Computed values

Within r²SCAN with HSE06 band edges, potassium-site thulium in KTP-type KGeO5P (4a site, fractional coordinates 0.12, 0.78, 0.25, growth limit where the defect forms most readily) (remark: further charges may be stable) is found to have a defect formation enthalpy with the Fermi energy at midgap of 2.35 eV. Te on I's site in La2GeI2 (space group R-3m) (in the growth that favours it most) was studied in r²SCAN+rVV10 with HSE06 band edges, where its defect formation enthalpy with the Fermi energy at midgap equals 1.36 eV.